r2SCAN run on silicon carbide (F-43m), aluminum on the silicon sublattice at the Si-core Lomer dislocation, Burgers vector 1/2⟨110⟩, line along ⟨110⟩, glide plane (001), core structure: 5/7 ring, one defect per 12.3 Å of line (remark: this method missed its lab check in Si; the crystal between the cell's cores is strongly sheared) finished: binding energy to the dislocation (positive if they attract, charge -1) = 0.69 eV